DFT results

| crystal | system | functional | remark | solute segregation energy, referenced to a substitutional site in bulk TiSi2 (negative values favour segregation) [eV] |
|---|---|---|---|---|
| B substituting for Si at the coincidence interface of C54 TiSi2(001) with N-terminated wurtzite AlN(000-1) | substituting for Si 3.2 Å from the interface plane, one solute atom per 0.79 nm², matched at 4:9 surface cells, rotated by 0.1°, AlN strained by 2.5% and 1.9%, with a the shortest axis and c the longest | r²SCAN | not checked against measurements; an idealized interface, with no sites tried inside the AlN; a lower, rearranged form isn't counted | -0.96 |